Simulation summary

| crystal | symmetry | system | theory | remark | result |
|---|---|---|---|---|---|
| otherwise H-covered Si(001)-2×1 with rebonded SB steps | - | reaction Si2H5* + H* → SiH2* + SiH4(g) (elimination from an adsorbed fragment; the group's SiH3 leaves with the other site's H) at two neighbouring rebonded atoms at a step's foot (Si-Si2H5 and Si-H), 4.73 nm² cell | transition-state theory on HSE06-D3(BJ)//r²SCAN+rVV10 with a CCSD(T) cluster correction | not checked against measurements | log₁₀ of the first-order rate constant for barrier crossing at 400 °C, in s⁻¹ -9.8; log₁₀ of the first-order rate constant for barrier crossing at 600 °C, in s⁻¹ -4.9; log₁₀ of the first-order rate constant for barrier crossing at 800 °C, in s⁻¹ -1.8; log₁₀ of the first-order rate constant for barrier crossing at 1000 °C, in s⁻¹ 0.4 |
| Mo(NtBu)2(NMe2)2 adsorbed on 4H-SiC(0001), with one OH on each top Si atom | - | not dissociated, surface concentration 0.56E14 cm-2 | ωB97M-V//r²SCAN+rVV10 | not checked against measurements; an idealized termination | adsorption energy (negative if bound) -0.92 eV |
| anatase (TiO2)_16 containing 1 substitutional Sn at Ti positions | - | fully relaxed, P-4m2, axes of the ideal anatase cell, a ≤ b | r²SCAN+rVV10 | not checked against measurements | lattice parameter a 3.784 Å; lattice constant b 3.784 Å; cell length c 9.612 Å; volume per f.u. 34.41 Å3 |
| amorphous In-Zn oxide (In:Zn = 1:5) | - | O atom (bonded to 1 In and 3 Zn; 2.25 Å from the defect) at interstitial H (charge +1; as a hydroxyl; nearest metals Zn at 2.4 Å, Zn at 2.4 Å, Zn at 2.6 Å, Zn at 2.7 Å and Zn at 2.7 Å) | DFT-r2SCAN | not checked against measurements; a learned potential made the glass; without the cell's charged background, about 0.2 eV higher per unit of positive charge; with the core hole its sign may differ | ΔEB(O 1s, initial state) with respect to the pristine-film O average 0.12 eV; O 1s binding energy shift without final-state effects, relative to the same atom in the absence of the defect 0.23 eV |
| neutral Zn atom interacting with a neutral Lu atom in vacuum | - | lowest electronic state found, classical scattering, repulsive part of the potential, vs. center-of-mass energy | scalar-relativistic CCSD(T) | not checked against measurements; less sure, as one determinant describes the pair poorly | transport cross section at 100 eV 4.32 Å² |
| monoclinic HfO2 | P21/c | Te on O's site, on the O site with 4 Hf neighbours at a mean 2.20 Å, net spin 0 μB at charge +6 and 1 μB at charge +5 | HISS + one-dimensional multiphonon theory with HSE06 coupling | it has rearranged away from the named sites; one charge is never the lowest (negative U); an unsure charge correction; one vibration describes it poorly; the host also self-traps holes; the repulsion is overstated; such values missed their lab check badly, and real capture can be far faster | hole capture cross-section σp at room temperature via direct multiphonon emission, defect charge q = +5 before capture 5e-24 cm² |
| SiH3N(CH3)2 adspecies on the Si-terminated (011) surface of IrSi (cell axes b < a < c) | - | - | optB88-vdW//rev-vdW-DF2 | the same calculation in rev-vdW-DF2 missed its lab check; a pose with a barely broken bond is lower; some starts fell apart, so it may be short-lived | adsorption energy E_ads (negative = bound) -1.49 eV; E_form using CH4, NH3, SiH4 and H2 gases as references 0.09 eV |
| gaseous InMe2(NiPr2) | - | - | PBE0-D3(BJ) | - | μ 0.33 D; highest occupied molecular orbital eigenvalue, ε_HOMO -5.62 eV; calculated ΔE_HOMO-LUMO 5.09 eV; ZPVE 696.1 kJ mol⁻¹; standard entropy S° at 298 K 531 J/(mol K); harmonic vibrational frequency of the most intense IR band 3114 1/cm |
| H interstitial in amorphous InGaZnO4 | - | q = +1, O–H group with O–Zn = 1.99, 2.04 Å, O–In = 2.15 Å, H···O = 1.57 Å to the next O | DFT-r2SCAN | a learned potential made the glass; this method's wavenumbers just missed their lab check | O-H stretching frequency in the harmonic approximation 2855 1/cm; d_O-H 1.007 Å; net atomic charge of H from Bader analysis 0.62 e |
| gaseous AlMe2(OMe2) | - | name: (dimethyl ether)dimethylaluminium | ωB97M-V//ωB97X-D3(BJ) | not checked against measurements | adiabatic ionization potential 4.50 eV |
| F2/α-cristobalite SiO2(101), single-silanol density 4.9 nm⁻² | - | not dissociated, surface concentration 0.61E14 cm-2 | r²SCAN+rVV10 | at best metastable, as a reacted form is lower in r2SCAN+rVV10 | q_ads (Bader, net) -0.04 e; change in vacuum level on adsorption -0.01 eV |
| tetragonal P4mm PbTiO3(001) ferroelectric capacitor with Cr(001) electrodes under short-circuit boundary conditions | - | single-domain PbO-terminated slab, 17 cation layers thick, bcc Cr constrained to the slab's in-plane lattice, abrupt contacts | r²SCAN+rVV10 | not checked against measurements | mid-film ε⊥ (vs. bulk clamped to the film's in-plane lattice) 0.1 %; mean bulk cation–anion polar displacement along the out-of-plane direction 0.41 Å |
| (10-10)-oriented AlN functionalized with a single NH2 at every surface Al site and a single H at every surface N site | - | reaction N-AlMe2* + NH2 → N-AlMe(CH2)* + NH3 (hydrogen abstraction by a radical; following N-H* + AlMe3 → N-AlMe2* + CH4; the grafted Al is bonded to one N and one NH2 of the surface), A_cell = 0.93 nm² | rev-vdW-DF2//r²SCAN+rVV10 | not checked against measurements | Ea (from the adsorbed state) 0.01 eV; E(TS) − E(separated reactants) -0.18 eV; reverse barrier from the adsorbed products 0.56 eV; overall barrier height including desorption, max(Ej − Ei) over all states i and later states j 0.19 eV |
| Al(CH3)3F/Ru(0001) adsorption system | - | - | rev-vdW-DF2 | a bond is so stretched that an adsorbate may be little more than its pieces; a pose with a barely broken bond is lower; some starts fell apart, so it may be short-lived | Al-F bond length of the adsorbed species 1.76 Å |
| amorphous In-Ga-Zn oxide (In:Ga:Zn = 4:1:1) | - | O atom (neighbours Ga at 1.86 Å (which has 4 O), Zn at 2.01 Å (4 O), In at 2.14 Å (5 O), In at 2.28 Å (5 O); 2.78 Å from the defect) at an O vacancy holding one H (charge +1; as H on metal; the missing O was bonded to 3 In and 1 Ga; nearest metals In at 2.2 Å, In at 2.2 Å, In at 2.3 Å, Ga at 2.4 Å and In at 3.1 Å) | LAK on r²SCAN geometries | such values missed their lab check; a learned potential made the glass | ¹⁷O quadrupole coupling constant (C_Q) -2.85 MHz; EFG asymmetry parameter η 0.54 |
| TaAl3 | I4/mmm | D022 structure, in shear on (010) along [100], other stresses relaxed | RPBE | not checked against measurements | engineering shear strain at peak shear stress 24.5 % |